First-principles data

With HSE06, we obtain for the (100) surface of SrScAgTe3 (P21/m) (16.2 Å film) an ionization energy of 5.59 eV.
With r2SCAN, we obtain for a (100)-oriented surface of As₄SiSnZn₂ (I4̄2m, #121) (film thickness 8.5 Å) an ionization energy of 5.12 eV.
With vdW-DF-cx, we obtain for the (110) surface of InGa2Sb3 (Cmc21) (4.3 Å film) an ionization energy of 4.99 eV.
Calculations on a (010)-oriented surface of GePdY₂ (Amm2, #38) (film thickness 3.9 Å) with WC yield an ionization energy of 1.60 eV.
Calculations on a (010)-oriented surface of CdPb₂SeTe₂ (Imm2, #44) (film thickness 6.2 Å) with r2SCAN+SOC yield an ionization energy of 4.60 eV.
Calculations on a (100)-oriented surface of AlBP₂ (Pmn2₁, #31) (film thickness 8.6 Å) with r2SCAN+D3(BJ) yield an ionization energy of 5.48 eV.
Calculations on a (112̄0)-oriented surface of SeTeTlY (P6̄m2, #187) (film thickness 10.5 Å) with r2SCAN+rVV10 yield an ionization energy of 4.57 eV.
Calculations on the (100) surface of Sr2CdO3 (Immm) (10.6 Å film) with HSE06 yield an ionization energy of 4.35 eV.